{"formula": "a-HfO₂ surface covered with fluorine at 6.7 atoms/nm²", "case": "RuO4 adsorbed, surface cell area 1.19 nm²", "xc": "HSE06-D3(BJ)//r2SCAN+rVV10", "remark": "not checked against measurements; one patch of a glass that a learned potential made; the slab has a lower form", "adsorption energy of the intact molecule, negative when bound [eV]": -0.90}
{"formula": "amorphous SiO2 with 4.1 Si-CH3 per nm²", "case": "(cyclopentadienyl)tris(dimethylamido)hafnium adsorbed, 1.45 nm² cell", "xc": "optB88-vdW//r2SCAN+rVV10", "remark": "not checked against measurements; one patch of a glass that a learned potential made; the slab may have a lower form", "adsorption energy of the intact molecule, negative when bound [eV]": -1.05}
{"formula": "amorphous Si₃N₄ with 4.3×10¹⁴ cm⁻² NH₂ and 4.3×10¹⁴ cm⁻² NH", "case": "bis(cyclopentadienyl)dimethylhafnium adsorbed on a full inhibitor layer of acetylacetone (enol) (bound by Hacac + NH2* → C5H7O2* + NH3; 3.4 per nm²), less one molecule per cell,, surface cell area 1.16 nm²", "xc": "ωB97M-V//r2SCAN+rVV10", "remark": "not checked against measurements; one patch of a glass that a learned potential made; the slab has a lower form", "adsorption energy of the intact molecule, negative when bound [eV]": -0.94}
{"formula": "TiN(111), with a full layer of NH in the places of the next N", "case": "H2 adsorbed, 0.93 nm² cell", "xc": "optB88-vdW//r2SCAN+rVV10", "remark": "not checked against measurements", "adsorption energy of the intact molecule, negative when bound [eV]": -0.07}
{"formula": "bare W(110)", "case": "tetrakis(dimethylamido)hafnium adsorbed on a full inhibitor layer of trimethylamine (bound by NMe3 → C3H8N* + ½ H2; 3.4 per nm²), 1.48 nm² cell", "xc": "rev-vdW-DF2//r2SCAN+rVV10", "remark": "not checked against measurements", "adsorption energy of the intact molecule, negative when bound [eV]": -0.61}
{"formula": "amorphous Al2O3 with 7.2 OH per nm²", "case": "trimethylaluminium adsorbed on a full inhibitor layer of (dimethylamino)trimethylsilane (bound by SiMe3(NMe2) + H* → SiC3H9* + C2H7N; 2.7 per nm²), 1.11 nm² cell", "xc": "ωB97M-V//r2SCAN+rVV10", "remark": "not checked against measurements; one patch of a glass that a learned potential made; the slab has a lower form", "adsorption energy of the intact molecule, negative when bound [eV]": -1.03}
{"formula": "clean (0001) facet of Ru", "case": "(cyclopentadienyl)tris(dimethylamido)hafnium adsorbed on a full inhibitor layer of acetylacetone (enol) (bound by Hacac → C5H7O2* + ½ H2; 2.5 per nm²), less one molecule per cell,, surface cell area 1.57 nm²", "xc": "optB88-vdW//r2SCAN+rVV10", "remark": "not checked against measurements", "adsorption energy of the intact molecule, negative when bound [eV]": -1.25}
{"formula": "bare Cu(111)", "case": "(cyclopentadienyl)tris(dimethylamido)hafnium adsorbed on a full inhibitor layer of CF3COOH (bound by CF3COOH → C2O2F3* + ½ H2; 6.1 per nm²), less one molecule per cell,, 1.48 nm² cell", "xc": "r2SCAN+rVV10", "remark": "not checked against measurements; the adsorbed precursor is ionized, so this holds only at about one per cell", "adsorption energy of the intact molecule, negative when bound [eV]": -0.94}